First-principles data

We ran BEEF-vdW on Ta2V3Co intermetallic (R-3m, No. 166) and found that its electronic DOS in a window of about ±0.2 eV centered on the Fermi energy is 1.242 states/eV per atom.

We ran SevenNet-l3i5 (machine-learned potential) on CsCl-type MgSc and found that its atomic volume is 23.2 Å^3/atom.